Calculations on a neutral V(Ga) center (site 1 of 3) in InGa5As6 (space group #25) (24-atom cell, from the pure elements) with DFT (PBEsol) yield an E_form of 3.23 eV.